Compound  System  Method  Remark  Result
complex of one oxygen vacancy and 2 hydrogen atoms near the a-Al2O3/a-In3GaZn2O8 interface  0.4 angstroms inside the In3GaZn2O8 (amorphous) from interface 1  HISS  one site in one model; one charge is only metastable; the passivant doesn't stay bonded at the defect; includes a wider rearrangement of the stack; the same calculation in HSE06 missed its lab check  +4/+3 CTL referenced to the VBM of amorphous In3GaZn2O8 4.92 eV
missing O atom with N added, near the boundary of amorphous HfO2 on amorphous In3GaZn2O8  2.9 angstroms inside the In3GaZn2O8 (amorphous) from interface 1  HISS  one site in one model; the same calculation in HSE06 missed its lab check  +2/-1 CTL referenced to the VBM of amorphous In3GaZn2O8 1.99 eV